r2SCAN with semicore states predicts that an In atom (bonded to 5 O at 2.04 to 2.20 Å) in a-InGaZnO$_{4}$ at a low density of 5.24 g/cm³ (defect-free, melt-quenched sample 7) (remark: such values missed their lab check, which had only other elements; a learned potential made the glass; the sign means little, as η is near 1) has a C_Q (e²qQ/h) of ¹¹⁵In of 223 MHz.